First-principles data

crystal; symmetry; case; method; calculated band gap [eV]
TaNb2WO8(010) surface; #35; 3.5 Å thick film; DFT (r2SCAN); 0.00